First-principles data

## OsAl [Pm3̄m], vacancy-assisted Pd migration, substitutional on the Al site, paired with an Al vacancy, chemical potentials limited by the elemental phases or spontaneous vacancy formation, competing compounds neglected
PBEsol on r2SCAN geometries results
remark: the same calculation in r2SCAN missed its lab check; a lower, disordered structure isn't counted; an upper bound; diffusion in real samples may be far faster
Os-rich activation energy for diffusion via equilibrium vacancies: 5.97 eV
Al-rich activation energy for diffusion via equilibrium vacancies: 6.68 eV

## wurtzite AlN [P63mc], Be on Al's site next to a vacancy of N, net spin 0 μB at charge +2 and 1 μB at charge +1
r²SCAN results
remark: such values missed their lab check
E_rel (q = +2, from the q = +1 geometry): 1.20 eV
S_HR in charge state +2, from the geometry of charge state +1: 33
effective phonon energy at charge +2, +2/+1 configuration coordinate: 32 meV
E_rel (q = +1, from the q = +2 geometry): 1.30 eV
S_HR in charge state +1, from the geometry of charge state +2: 33
effective phonon energy at charge +1, +2/+1 configuration coordinate: 35 meV

## α-cristobalite SiO₂(101) surface with 4.9 single silanol groups per nm², band of the O-H stretch of hydrogen-bonded OH bonded to Si (one mode per cell) at the reacting site after the step O-HfBr3* + H2S → O-HfBr2(SH)* + HBr (earlier: HfBr4 binds at O-H and loses Br as HBr), 1.6 nm² supercell
HSE06-D3(BJ) results
remark: such values missed their lab check in r2SCAN+rVV10; the product may have lower forms
ω_harm: 3500 cm^-1

## zircon-type HfSiO₄, Si-F pair (Si_Hf–F_O), charge-state-specific ground-state geometry
HSE results
remark: not checked against measurements
ε(1+/0) − E_v: 4.60 eV
pressure coefficient of ε(+1/0) − E_V: 54 meV/GPa
pressure coefficient of the (+1/0) transition level relative to the conduction band, as depth below the CBM: -29 meV/GPa

## NH2 adsorbed on hydroxylated tetragonal SrTiO3(001), SrO-ended, with 3.3 OH that bridge two Sr and 3.3 lattice OH per nm², coverage 0.83 per nm², intact
r2SCAN+rVV10 results
remark: not checked against measurements; the real surface's reconstruction is left out; the surface is metastable, as it has a lower form
adsorption energy, defined as E(adsorbate/surface) − E(surface) − E(free adsorbate): -0.73 eV

## amorphous In-Ga oxide (In:Ga = 2:1), O atom (neighbours Ga at 1.93 Å (which has 4 O), In at 2.10 Å (6 O), In at 2.17 Å (6 O), In at 2.34 Å (7 O)), defect-free, quenched sample 4, 1 eV broadening, energy scale calibrated to ZnO's measured peak
LAK with a full core hole on r2SCAN geometries results
remark: not checked against measurements; a learned potential made the glass
O K-edge XANES peak height (absolute cross section, peak 1 of 2): 1.23 Mb
σ_peak (O K-edge, 2nd of 2 peaks): 1.07 Mb

## amorphous oxide of Ga and Zn in the atomic ratio 2:1, Ga atom (with a share of the trapped electrons; neighbours O at 1.92, 2.02 and 2.03 Å; nearest metal Zn at 2.49 Å; 3.87 Å from the defect) at an O vacancy holding one H (charge -1; as H on metal; the missing O was bonded to 2 Ga and 1 Zn; nearest metals Ga at 1.7 Å, Zn at 2.0 Å, Ga at 2.5 Å, Zn at 3.0 Å and Ga at 3.1 Å)
LAK on r2SCAN geometries results
remark: such values missed their lab check; a learned potential made the glass; metals trap two of the electrons
NQCC C_Q for Ga-71: -33.1 MHz
quadrupole asymmetry parameter η: 0.51

## a regular C-O bond near the interface of SiO2 on 4H-SiC(1-100), 0.4 Å into the amorphous SiO2 from interface 1, total charge 0, reaction: C-O + HF → C-F + H-O
HISS results
remark: one path at one site in one model; may include a change elsewhere in the stack; not checked against measurements
ΔE‡ (forward): 2.21 eV
back-reaction barrier, E_b,rev: 1.03 eV
reaction energy ΔE_r (E_FS − E_IS): 1.18 eV

## zircon-type ZrSiO₄, interstitial In, in the lowest-energy configuration along its migration path
GGA-PBEsol results
remark: a rival form or path lies close; not checked against measurements
lowest principal value of the elastic dipole tensor for q = +3, E_F = E_VBM (positive = expansive): 18.3 eV
middle principal elastic dipole moment at charge +3, Fermi level at VBM (sign convention: positive expands the crystal): 22.3 eV
P_max(q = +3, E_F = E_VBM), largest eigenvalue of the elastic dipole tensor (positive = expansion): 33.9 eV

## PtSSe(Se-Pt-S)/PtS₂ on sliding AbC AcB → AbC BaC, PtSSe on top and its atoms listed from the bottom, stacking order: bottom → top, anions: uppercase, in-plane lattices: strained to match
DFT-LDA results
remark: not checked against measurements; the LDA lacks long-range dispersion
interlayer binding energy density in AbC AcB stacking: 15.69 meV Å⁻²

## In-Ga-Zn oxide (amorphous, 5:1:6 metal atomic ratio), O atom (bonded to 3 In at 2.06 to 2.11 Å), pristine structure from quench run 6
HSE06 on r2SCAN geometries results
remark: such values missed their lab check; a learned potential made the glass
¹⁷O quadrupole coupling constant (C_Q): 5.15 MHz

## Ge(100)-(2×1), with one OH and one H on each dimer, and every OH on the same side of the row, those unreacted Ge-H bonds that were held in place (4 per cell) around the step O-H* + Hf(NEtMe)4 → O-Hf(NEtMe)3* + HNEtMe, 1.3 nm² cell
finite-field PBEsol results
remark: not checked against measurements; each bond is taken as a local mode
total IR intensity of their stretching modes before the reaction step (electric field normal to the surface): 75 km/mol

## In-Ga-Zn oxide (amorphous, 3:2:1 metal atomic ratio), O atom (bonded to 1 In, 2 Ga and 1 Zn; 2.64 Å from the defect) at interstitial H (charge -1; as H on metal; nearest metals In at 1.8 Å, Ga at 1.9 Å, Ga at 2.3 Å, In at 2.6 Å and Ga at 3.7 Å)
r²SCAN results
remark: such values missed their lab check; a learned potential made the glass; usually not the lowest form at this charge; includes a lasting rearrangement of the glass; the sign means little, as η is near 1
¹⁷O quadrupole coupling constant (C_Q): -3.17 MHz
quadrupole asymmetry parameter η: 0.98

## cubic diamond (C), substitutional W, charge state +1, 1 unpaired electron
r2SCAN + T-matrix results
remark: not checked against measurements; leaves out scattering by the defect's spin or reorientation; rough, as its electronic state depends on the k-points; the force constants are rough
first (lowest) phonon-scattering resonance frequency, from phase shifts, whether sharp or broad: 3.7 THz

## reaction HfH(cyclo[CCHCHCHCH])Cl* → Hf(cyclo[CCHCHCHCH])Cl* + H* on Hf/N-terminated HfN(100)
harmonic transition-state theory on RPBE//rev-vdW-DF2 results
log10 k_fwd (s⁻¹) at 200 °C: 2.1
log10 k_fwd (s⁻¹) at 300 °C: 4.1
log10 k_fwd (s⁻¹) at 400 °C: 5.5
log10 k_b (s⁻¹ per site, unit coverages) at 300 °C: 8.7

## amorphous In-Ga-Zn oxide (In:Ga:Zn = 2:1:2), Zn atom (bonded to 4 O; 3.57 Å from the defect) at an O vacancy (charge 0; the missing O was bonded to 1 Ga and 3 Zn; nearest metals Zn at 1.2 Å, Ga at 1.9 Å, Zn at 2.3 Å, Zn at 2.6 Å and Zn at 3.6 Å)
r²SCAN results
remark: not checked against measurements; a learned potential made the glass; with the core hole its sign may differ
initial-state Zn 1s core-level binding energy shift relative to the Zn average in the defect-free film: -0.20 eV
defect-induced initial-state shift in the Zn 1s binding energy of the same atom: -0.05 eV

## Ti2N [P42/mnm], Zn migration by the vacancy mechanism, on Ti's site, paired with a vacancy of Ti
r²SCAN results
remark: this method missed its lab check
activation energy for diffusion with a frozen-in vacancy concentration: 1.96 eV

## CuAl₂ [I4/mcm], C16-type, [110] tensile loading, transverse and shear stresses relaxed
RPBE results
remark: not checked against measurements; the functionals may not fail in the same way; in r2SCAN an instability sets in before the peak
engineering strain at the peak of the tensile stress–strain curve: 13.7 %

## Mo₃Al [Pm3̄n], vacancy-assisted Mn migration, substitutional on the Mo site, paired with V_Mo
optB86b-vdW on r2SCAN geometries results
magnetic moment of Mn at the transition state: 1.70 μ_B

## hydroxylated monoclinic HfO₂ (001) facet with 7.6 μ-OH groups per nm², N atom (in C8H25N4Sn; bonded to H, 2 C and Sn; donating an H bond to O) of reacted Sn(NMe2)4 (turned into C8H25N4Sn (with H from the slab, on Hf and O)), adsorbed at an areal density of 0.95/nm²
r2SCAN ΔSCF on r2SCAN+rVV10 geometries results
remark: not checked against measurements; other products may be lower
N 1s XPS peak shift in binding energy, referenced to the N site bonded to 2 C and Sn in the gas-phase TDMASn precursor: 1.53 eV
initial-state term of the nitrogen 1s core-level shift (CLS), taking nitrogen bonded to 2 C and Sn in an isolated Sn[N(CH₃)₂]₄ molecule as zero: 2.33 eV
final-state effect in the N 1s core-level binding energy shift with respect to N coordinated to 2 C and Sn in gas-phase TDMASn: -0.80 eV

## elementary step cyclo[C(CH₂CH₃)CH₂CH₂CH₂CH₂]_ads → cyclo[C(CH₂CH₃)CH₂CH₂CH₂CH]_ads + H_ads at the Al-terminated NiAl(100) surface
harmonic transition-state theory on r2SCAN+rVV10//rev-vdW-DF2 results
remark: the same calculation in rev-vdW-DF2 missed its lab check on barriers
log10 k_fwd (s⁻¹) at 200 °C: 3.3
log10 k_fwd (s⁻¹) at 300 °C: 5.2
log10 k_fwd (s⁻¹) at 400 °C: 6.5
log10 k_b (s⁻¹ per site, unit coverages) at 300 °C: -1.2

## gas-phase ligand exchange NiCp(NO) + Al(CH3)3 → Ni(CH3)(NO) + Al(CH3)2Cp
ωB97X-D3(BJ) results
Al–C internuclear separation for the new bond in the second-listed product: 2.26 angstrom
Mayer bond order of the new Al-C bond in the second product: 1.88
Hirshfeld charge at the Al center of the second product: 0.50 e

## amorphous oxide of In and Zn in the atomic ratio 2:1, In atom (neighbours O at 2.09, 2.12, 2.19, 2.21, 2.26 and 2.52 Å; nearest metal Zn at 3.13 Å; 6.17 Å from the defect) at an O vacancy holding one H (charge 0; as H on metal; the missing O was bonded to 2 In and 2 Zn; nearest metals Zn at 1.8 Å, Zn at 2.1 Å, In at 2.5 Å, In at 2.8 Å and In at 3.1 Å)
LAK on r2SCAN geometries results
remark: a learned potential made the glass; it may ionize in a larger cell; this form is never the stable one in HSE06
N_s↑ − N_s↓ in the atom's PAW sphere: 0.002 electrons
p-orbital spin population in the atom's PAW sphere: 0.001 electrons
l = 2 spin population in the atom's PAW augmentation sphere: 0.000 electrons

## amorphous In-Ga-Zn oxide (In:Ga:Zn = 1:4:1), Zn atom (bonded to 5 O at 1.89 to 2.34 Å), defect-free, quenched sample 5
HSE06 on r2SCAN geometries results
remark: such values missed their lab check; a learned potential made the glass
electric quadrupole interaction constant C_Q(⁶⁷Zn): -28.0 MHz

## 4H-SiC, interstitial Al, 4H, q = +1
HSE results
remark: from a small supercell, whose images affect the defect strongly
smallest eigenvalue of the on-site force-constant matrix of Al: 19.4 eV/Å²
intermediate principal on-site spring constant k_mid of aluminum: 22.4 eV/Å²
on-site IFC of Al (stiffest axis): 41.4 eV/Å²

## In-Ga-Zn oxide (amorphous, 1:3:6 metal atomic ratio), Ga atom (bonded to 4 O; 2.58 Å from the defect) at an O vacancy holding one H (charge -1; as H on metal; the missing O was bonded to 1 In, 1 Ga and 2 Zn; nearest metals Zn at 1.5 Å, Ga at 1.7 Å, Zn at 2.0 Å, In at 2.6 Å and Ga at 3.5 Å)
r²SCAN results
remark: such values missed their lab check; a learned potential made the glass; metals trap two of the electrons, and in HSE06 such forms are almost never as stable as charge +1; the sign means little, as η is near 1
NQCC C_Q for Ga-71: 22.0 MHz
quadrupole asymmetry parameter η: 0.99

## HfC [Fm3̄m], vacancy-assisted Ru migration, substitutional on the Hf site, paired with V_Hf
RPBE on r2SCAN geometries results
remark: not checked against measurements; a lower path may be missing; activation energies built on it missed their lab check
3D migration barrier: 4.29 eV
peak energy of the highest impurity–vacancy exchange step, measured from the most strongly bound impurity–vacancy pair: 3.49 eV

## O interstitial defect near the Al₂O₃–GaN(0001) interface, 5.4 Å into the GaN from interface 2, the N face, (000-1), of GaN against Al2O3, bonded to 4 Ga at charge +2, bonded to 2 Ga + 1 N at charge 0
HSE results
remark: one site in one model; shallow levels aren't counted; includes a wider rearrangement of the stack; the defect moves or rebonds away from this site
equilibrium trap charge state with the Fermi level at E_v of GaN: 2 e
charge state with the lowest formation energy for E_F at the CBM of GaN: 0.00 e

## amorphous oxide of In and Zn in the atomic ratio 1:2, Zn atom (bonded to 5 O; 3.70 Å from the defect) at an O vacancy (charge +2; the missing O was bonded to 3 In and 1 Zn; nearest metals In at 2.2 Å, Zn at 2.2 Å, In at 2.5 Å, In at 2.5 Å and Zn at 3.2 Å)
LAK on r2SCAN geometries results
remark: such values missed their lab check; a learned potential made the glass; includes a lasting rearrangement of the glass
electric quadrupole interaction constant C_Q(⁶⁷Zn): 27.7 MHz

## vanadium at the coincidence-lattice interface of copper (111) with the tantalum-terminated (0001) face of WC-type TaN, solute in place of Cu, 1.1 Å away from the interface plane, areal density one solute per 0.66 nm², 4:3 cell matching, rotation angle 30°, TaN in-plane strains of -0.6% and -0.6%
r²SCAN results
remark: not checked against measurements; an idealized interface, with no sites tried inside the TaN
dopant or impurity segregation energy, bulk Cu substitutional site as zero (negative if trapped): -0.25 eV

## Si2N2O [Cmc21], N on O's site next to a vacancy of O, in its lowest form at each charge
HSE results
remark: its two charges lie on unlike sites or axes; not checked against measurements
ε(1+/0) − E_v: 1.90 eV
pressure coefficient of ε(+1/0) − E_V: -89 meV/GPa
pressure coefficient of the (+1/0) transition level relative to the conduction band, as depth below the CBM: 147 meV/GPa

## interstitial H atom near the interface of a HfSiO₄ layer on Si(001), 0.6 Å into the Si from interface 1, the upper (001) face of Si against HfSiO4, bonded to 1 O at charge +1, bonded to 2 Hf at charge -1
r²SCAN results
remark: one site in one model; shallow levels aren't counted; its depth differs with its charge
charge state of lowest formation energy over the whole Si band gap: 1 e